Calculated properties

Formula	Space group	Case	Method	Share of the bulk's bonds lost in the ideal cut (bonds of up to 3.12 Å) [%]	Share of undercoordinated atoms in the ideal cut [%]
PtAl	No. 198	free-standing 0.87 nm diameter [100] nanowire, 20 atoms per repeat, as Al10Pt10	DFT-r2SCAN	31	80